DFT results

RaVP2O8 (C2/m, #12) was studied in HSE06 hybrid DFT, where its highest V on-site moment magnitude within atom-centered spheres equals 0.79 μ_B.
Within r2SCAN meta-GGA, the nickel platinum silicide NiPt2Si2 (P-1, #2) is found to have a formation enthalpy of -0.57 eV per atom.
InAgTeSe (R3m, #160) was studied in r2SCAN+rVV10, where its calculated electronic band gap E_g with SOC included equals 0.00 eV.
Within r2SCAN+rVV10, Mg5GeBr12 (C2/m, #12) is found to have an electron mass parallel to the b-axis of 0.53 m_e, an electron m* (∥ a) of 0.53 m_e and an out-of-plane (⊥ ab) electron effective mass m* of 10 m_e.
Within r2SCAN meta-GGA, BaSrO2 (R-3m) is found to have a calculated minimum vertical gap between the valence and conduction bands of 3.03 eV.
LaYCo2Ga2 (P-3m1) was studied in r2SCAN meta-GGA, where its Co 3d orbital occupancy per atom equals 7.8, its cobalt 3d band centre (filled states only, Fermi level at zero) equals -1.94 eV, its Ga 4s orbital occupancy per atom equals 1.2, its gallium 4s band centre (filled states only, Fermi level at zero) equals -6.47 eV, its Ga 4p orbital occupancy per atom equals 2.4 and its gallium 4p band centre (filled states only, Fermi level at zero) equals -2.05 eV.
ordered Cs0.5K0.5C (Pnma, #62) was studied in r2SCAN meta-GGA, where its bulk elastic modulus equals 20 GPa.
Ca3Mg2Pt3 (P63/mcm) was studied in r2SCAN meta-GGA, where its spectral reflectance R(λ) at 450 nm equals 48 %, its spectral reflectance R(λ) at 550 nm equals 55 %, its spectral reflectance R(λ) at 633 nm equals 62 % and its spectral reflectance R(λ) at 650 nm equals 63 %.
Within r2SCAN meta-GGA, the Ba-Ni-Al compound BaNi2Al5 (Immm, #71) is found to have a shear modulus μ of 56.9 GPa, an E of 136 GPa, a Poisson's ratio σ of 0.19, a calculated density of 4.42 g cm⁻³, a bulk modulus B of 71.3 GPa and a universal anisotropy of 0.33.
the manganese titanium selenide Mn3TiSe6 (R3, #146) was studied in r2SCAN meta-GGA, where its net magnetic moment μ equals 1.30 μB/atom.
Within r2SCAN+rVV10, the radium actinium silver sulfide RaAcAgS3 (C2/m, #12) is found to have an average partial charge on silver by Bader partitioning of 0.36 e, an average partial charge on radium by Bader partitioning of 1.51 e, an average partial charge on actinium by Bader partitioning of 2.05 e and an average partial charge on sulfur by Bader partitioning of -1.31 e.
Bi2La6AsTe3 (C2/m, #12) was studied in r2SCAN+rVV10, where its bulk resistivity times mean free path along the axis where the product is largest equals 39.9 ×10⁻¹⁶ Ω m².